When B interstitial migration in Ru (ruthenium metal) (P6<sub>3</sub>/mmc, hexagonal) (at the highest-energy transition state for diffusion along [001], B coordinated by 3 Ru) is calculated with r2SCAN, the shortest B-Ru distance is 1.88 Å, the distance of B from the nearest ideal Ru site is 1.56 Å and the length of B's hop is 2.13 Å.
We ran r2SCAN on the B interstitial at the Σ5 (210)[001] symmetric tilt GB of CsCl-structured RuAl (solute coverage of 2.51 nm⁻²) (remark: the solute changed the boundary's structure) and found that its shortest B-Ru distance is 2.16 Å, its shortest B-Al distance is 2.28 Å and its expansion normal to the boundary, relative to the clean one is 0.13 Å.